First-principles data

Within TASK, indium interstitial near the heterointerface of an amorphous HfO2 film on amorphous InGaZn4O7 (1.6 Å into the amorphous InGaZn4O7 from interface 1, bonded to 5 O at charge +3) (remark: one site in one model; shallow levels aren't counted; includes a wider rearrangement of the stack) is found to have a stable charge across the gap of amorphous InGaZn4O7 of 3 e.